Calculated properties

When the Σ5 (210)[001] symmetric tilt grain boundary in rock-salt MgO is calculated with DFT-PBEsol (remark: not checked against measurements), the grain boundary energy is 1.482 J m-2.
We ran PBE0-D3(BJ)//ωB97X-D3(BJ) on gaseous Cu(nacnac)(NH3) (name: ammine(N,N'-dimethyl-2,4-pentanediiminato)copper) (remark: not checked against measurements; the ion is at best metastable) and found that its anion VDE (anion is a weakly bound complex of fragments) is 0.39 eV.
We ran ωB97M-V//ωB97X-D3(BJ) on the gas-phase dissociative ionization e⁻ + GeMe3 → GeMe2⁺ + CH3 + 2 e⁻ (remark: not checked against measurements) and found that its thermodynamic energy threshold E_thr at 0 K is 9.85 eV.
When a polycrystalline CsCl-type RuAl interconnect line with a 1 nm nonconducting liner (trench twice as deep as wide, 295 K, diffuse walls, grain length a third of the conductor's width) is calculated with r²SCAN + a Boltzmann-Landauer line model (remark: not checked against measurements; some of the line model's inputs missed their lab checks; the grain boundaries' resistance may not be converged; a grain boundary is taken without spin, though a magnetic state lies lower; another form of a grain boundary would change it), the R/L at 12 nm trench width is 2410 Ω/μm.